First-principles data

hafnium in place of an ruthenium atom in amorphous Ru₈₀P₂₀, mean value over the sites sampled by r²SCAN (remark: not checked against measurements; a learned potential made the glass; other atoms move most in some hops; some hops end in hardly any well; sites were chosen for an easy hop of the host's atom) → barrier to hop into a neighbouring Ru vacancy 0.55 eV
antimony in place of an ruthenium atom in amorphous Ru₇₂B₂₈, mean value over the sites sampled by r²SCAN (remark: not checked against measurements; a learned potential made the glass; only 1 site gave a value; sites were chosen for an easy hop of the host's atom) → barrier to hop into a neighbouring Ru vacancy 0.68 eV